First-principles data

Al₅Fe₂Mg in Pnnm by r2SCAN -> ΔH_f -0.12 eV atom⁻¹
AcLaS₂Se in Pnma by r2SCAN+D4 -> atomic volume 27.2 A^3/atom